ordered In<sub>0.75</sub>Al<sub>0.25</sub>Sb (P-43m), Al vacancy migration, ion charge: 3, path: the easiest
functional: r2SCAN+rVV10 on a learned potential's paths
migration energy for hops restricted to the diffusing species' own sites: 2.38 eV